With rVV10, we obtain for InAlTeSe2 [Cm] an average volume per atom of 28.9 Å³ per atom.